Within r2SCAN+rVV10, the etch step (*Si)SiBr3 → *SiBr + SiBr2(g) (SiBr2 leaving; once the site has reacted with 2 HBr) on (100) silicon with a 2×1 dimer reconstruction and every dimer atom singly H-terminated (1.18 nm² cell) (remark: may include the relief of strain in an etched pit) is found to have a length of the new silicon–bromine bond in the reaction product of 2.29 Å.